{"compound": "Fe2CdS4", "space_group": "I-4", "method": "r²SCAN", "formation energy per atom [eV per atom]": -0.58}
{"compound": "CrAuCuO5", "space_group": "P-1", "method": "r2SCAN+U", "formation energy per atom [eV per atom]": -1.03}
{"compound": "Zn2Sr2SiN4", "space_group": "P-1", "method": "r²SCAN", "formation energy per atom [eV per atom]": -0.72}
{"compound": "HgCuCl4", "space_group": "P2_1/c", "method": "r2SCAN+rVV10", "formation energy per atom [eV per atom]": -0.74}